With AM05, we obtain for Hg3Pd6Mg3La2Sr (F222) (remark: doubtful: it includes the strain energy of another functional's geometry) a ΔH_mix relative to SrMgPd2Hg (I-4m2) and LaMgPd2Hg (I-4m2) of 4.858 meV atom⁻¹.